First-principles data

At the DFT (r2SCAN) level, C on Si's site near the interface of SiO2 on 4H-SiC(11-20) (2.1 Å into the amorphous SiO2 from interface 2, at a site bonded to 4 O) (remark: one site in one model; not converged with the cell's size; the same calculation in HSE06 missed its lab check) shows an effective correlation energy U for defect charge q = +1 of 0.68 eV.